Simulation summary

In₃Sc₁₂Zr (space group P4/mmm), Sn dopant on an In site (site 2 of 2), 1 in 6 by DFT (LDA) => density of states N(E) averaged over approximately EF ± 0.4 eV 1.434 states/eV per atom
Cu₃Ni₂Pt(11-20) slab (space group P3m1), 3.9 Å film by hybrid DFT (HSE06) => magnetization M 0.39 μB/atom
GePt₄Y, (001) surface slab, about 14 Å thick (on the ordered crystal's own axes) by HISS => work function 3.92 eV
magnesium diiodide (space group R-3m), freestanding sheet, 2 layers by r2SCAN+rVV10 => reciprocal of the direction-averaged inverse hole effective mass 0.699 m_e
hexagonal H₃LaO₃(0001) slab, 7.6 Å film by BLYP (remark: doubtful: it includes the strain energy of another functional's geometry) => surface energy γ 0.48 J m-2
Ag₂AuPt(11-20) slab (space group P-6m2), 5.6 Å film by EAM (force field) => surface energy γ 1.43 J m-2
Ni₃W (space group Pm-3m) by vdW-DF2 => calculated VBM–CBM gap 0.00 eV
Ag₂CdGeSe₂Te₂(110) slab (space group Fmm2), 9.2 Å film by HISS+SOC => calculated Eg^dir 1.668 eV
Ag₃InMg₂ (space group Cmmm), neutral interstitial C atom, 36-atom cell by DFT (r2SCAN) => maximum change in position of a host atom 0.617 Å
Fe8Ir (space group C2/m) by DFT-PBEsol => average volume per atom 11.4 Å3/atom
NpSb₂Y (space group P4/mmm), Nb dopant on a Np site, 1 in 8 by DFT-PBEsol => unit-cell parameter a 4.299 Å, cell length c 6.069 Å, average of the 6 shortest interatomic distances from the doping site 2.924 Å, change in average atomic volume -1.723 %
ordered GaTe₀.₅S₀.₅ (space group P-3m1), freestanding sheet, 4 layers by rev-vdW-DF2 => CBM effective mass 0.13 m_e
S₃Zr₂(010) slab (space group C2/m), 10.7 Å film by DFT (r2SCAN) => density of states N(E) averaged over approximately EF ± 0.2 eV 0.462 states/eV per atom
ZrWMo2S8 (space group P3m1), neutral S vacancy (site 8 of 8), 36-atom cell by optB88-vdW => density of states N(E) averaged over approximately EF ± 0.4 eV 0.207 states/eV per atom
Ba₂CdS₃ (space group Pnma), Ca dopant on a Ba site (10-fold site), 1 in 16 by DFT (r2SCAN) => calculated max. energy gap near EF 2.627 eV, calculated energy of the lowest unoccupied state relative to the highest occupied state 2.627 eV
Br₄Cl₂NiRb₂ (space group I4/mmm), Pt dopant on a Ni site, 1 in 4 by SevenNet-0 (machine-learned potential) (remark: doubtful: it relaxed to a cell whose proportions differ from the given one's by over 8%) => substitution energy E_sub -0.94 eV
zinc-blende ZnO, Ag dopant on a Zn site, 1 in 16 by optB88-vdW (remark: doubtful: the moment doesn't fit the electron count, so bands are partly filled on this k-mesh) => total magnetization of the cell 0.837 μB, largest local magnetic moment (spin contribution) 0.202 μB
AlAs₃In₂ (space group C2) by PET-OMAD-S (machine-learned potential) => compression modulus 58 GPa
Al₅Cu₂Ni₃(100) slab (space group Cmmm), 6.1 Å film by EAM (force field) => surface energy γ 1.23 J m-2
Ag₂GePd₆ (space group P-62m) by DFT (r2SCAN) => unit-cell parameter a 7.520 Å, cell length c 2.850 Å
Al₄C₅Zr₂ (space group R-3m), La dopant on a Zr site, 1 in 8 by r2SCAN+SOC => density of states N(E) averaged over approximately EF ± 0.4 eV 0.186 states/eV per atom
CaLaSe2 (space group I41/amd), neutral Ca vacancy, 32-atom cell, from the pure elements by DFT-PBEsol => E_f 2.16 eV
Cu₂LiSi(110) slab (space group Fm-3m), 4.0 Å film by HSE12s => work function 3.51 eV
Ga3N2P (space group P31m) by DFT-PBEsol => average volume per atom 14.0 Å3/atom